DFT results

EAM (force field) predicts that trigonal AgCu2Ni in P-3m1, No. 164 has a mean atomic volume of 13.4 Å3/atom. DFT-PBEsol gives orthorhombic GeO4Si in Cmmm, No. 65 (+2.4% [001] uniaxial strain) a mean atomic volume of 8.7 Å3/atom. rigid-ion Morse (force field) predicts that rhombohedral Al2CaO6Zr in R32, No. 155 (under 3 GPa pressure) has a mean atomic volume of 9.8 Å3/atom. SevenNet-0 (machine-learned potential) gives cubic FeIrMn2 in Fm-3m, No. 225 a mean atomic volume of 13.0 Å3/atom. DFT-PBEsol predicts that trigonal C2GeSi3 in P3m1, No. 156 (under 10 GPa pressure) has a mean atomic volume of 12.2 Å3/atom. PET-OMat-S (machine-learned potential) gives Co3Ag3Sn2 in Pmm2 a mean atomic volume of 16.3 Å3/atom. DFT-PBEsol gives orthorhombic AlNb in Cmmm, No. 65 a mean atomic volume of 16.4 Å3/atom. DFT-PBEsol gives monoclinic GeO8Si2Zr in C2/m, No. 12 (+1.6% (001) biaxial strain) a mean atomic volume of 9.6 Å3/atom.